Calculations on a Wulff-shaped particle of cubic P-43m HfO2 (bare, from bulk and surface energies alone) with one-shot HSE06 on r2SCAN+rVV10 orbitals and geometries (remark: the same calculation in r2SCAN+rVV10 missed its lab check; rests on films that keep their phase only while their symmetry is held; rough under about 2 nm) yield an equivalent sphere diameter below which it is more stable than the monoclinic (P21/c) phase (at that phase's density) of 0.94 nm.